## near-interfacial C_i defect in the SiO₂-on-4H-SiC(11̄00) structure, on the amorphous SiO₂ side of interface 2 at 0.6 Å, 1 O + 1 Si neighbours in the +2 state and 3 Si in the -2 state
HISS results
remark: one site in one model; one charge is only metastable; includes a wider rearrangement of the stack; its rebonding leaves an atom further out short of a bond; the defect moves or rebonds away from this site; the same calculation in HSE06 missed its lab check
defect level (-1/-2) above EV of 4H-SiC: 3.94 eV